Computed values

When PdAlSn in F-43m is calculated with DFT-LDA (remark: without LO-TO splitting), the top optical phonon is 216 cm⁻¹.
We ran r2SCAN meta-GGA on ordered In$_{0.2}$Al$_{0.8}$P$_{0.8}$As$_{0.2}$ in R3m (uniaxial [1-100] strain of +2%) (remark: without LO-TO splitting) and found that its top optical phonon is 468 cm⁻¹.
When BaCaSnO$_4$ in Cmcm (in the unit cell of BaSrSnO$_4$) is calculated with HSE06 hybrid DFT (remark: without LO-TO splitting), the top optical phonon is 760 cm⁻¹.
When TaTiW$_2$ in Imm2 is calculated with GGA-PBEsol (remark: without LO-TO splitting), the top optical phonon is 265 cm⁻¹.
We ran r2SCAN meta-GGA on Y$_2$ScPt$_6$Pd$_3$ in C2/m (+0.75% isotropic strain within the (010) plane) (remark: without LO-TO splitting) and found that its top optical phonon is 211 cm⁻¹.
When wolframite-type MgMoO$_4$ is calculated with r2SCAN meta-GGA (remark: without LO-TO splitting), the top optical phonon is 903 cm⁻¹.
We ran r2SCAN meta-GGA on Mn$_8$B$_3$C in P422 (remark: without LO-TO splitting) and found that its top optical phonon is 634 cm⁻¹.
When Ca$_2$Ni$_3$As in R-3m (in the unit cell of Ca$_2$Rh$_3$As) is calculated with SevenNet-l3i5 (machine-learned potential) (remark: without LO-TO splitting), the top optical phonon is 212 cm⁻¹.
When Ge3Si5 in R3m (-1.6% uniaxial strain along [0001]) is calculated with GGA-PBEsol (remark: without LO-TO splitting), the top optical phonon is 490 cm⁻¹.
When BaHgSbH in P4/nmm is calculated with HSE06 hybrid DFT (remark: without LO-TO splitting), the top optical phonon is 716 cm⁻¹.
We ran r2SCAN meta-GGA on La$_4$O in Pm-3m (remark: without LO-TO splitting) and found that its top optical phonon is 247 cm⁻¹.
When Sc2NbZn in P4/mmm (-1.2% biaxial strain in the (100) plane) is calculated with PET-OMat-S (machine-learned potential) (remark: without LO-TO splitting), the top optical phonon is 228 cm⁻¹.